Calculated properties

At the optB88-vdW level, orthorhombic In2YLaS6 (No. 31) shows a hole mass (harmonic mean over directions) of 0.589 m_e. According to HLE16, tetragonal ZnMgSi2P4 (No. 82) has a hole mass (harmonic mean over directions) of 0.431 m_e. According to r²SCAN, cubic NbAuF6 (No. 225) (remark: doubtful) has a hole mass (harmonic mean over directions) of 1.918 m_e. At the GGA-PBEsol level, tetragonal SnAg2BeTe4 (No. 82) shows a hole mass (harmonic mean over directions) of 0.249 m_e, a shear modulus (Hill average) of 18.21 GPa, a Young's modulus (Hill average) of 48.62 GPa, an elastic constant C11 of 65.78 GPa, an elastic constant C12 of 41.99 GPa and an elastic constant C13 of 41.23 GPa. At the SCAN+rVV10 level, monoclinic In2Na2TeSe3 (No. 5) shows a hole mass (harmonic mean over directions) of 0.514 m_e. According to WC, cubic TaAlPb2O6 (No. 225) has a hole mass (harmonic mean over directions) of 0.434 m_e, a shear modulus (Hill average) of 99.64 GPa, a Young's modulus (Hill average) of 253.4 GPa, an elastic constant C11 of 292.8 GPa and an elastic constant C12 of 131.3 GPa. According to HLE17, Mg3HgO4 (C2/m) has a hole mass (harmonic mean over directions) of 1.391 m_e. According to rev-vdW-DF2, K3TaSe3S (Cm) has a hole mass (harmonic mean over directions) of 1.353 m_e. According to mTASK, rhombohedral BeRbK3Sb2 (No. 160) (remark: doubtful) has a hole mass (harmonic mean over directions) of 3.479 m_e. At the r²SCAN level, BaInP (P3m1) shows a hole mass (harmonic mean over directions) of 0.338 m_e. According to AM05, hexagonal Zn2Ca2Sb2O (No. 194) has a hole mass (harmonic mean over directions) of 0.145 m_e. According to r²SCAN, Ga3AlBP5 (Imm2) has a hole mass (harmonic mean over directions) of 0.270 m_e, a shear modulus (Hill average) of 63.26 GPa, a Young's modulus (Hill average) of 156.3 GPa, a Poisson's ratio (Hill average) of 0.236 and a Vickers hardness (empirical estimate) of 9.552 GPa.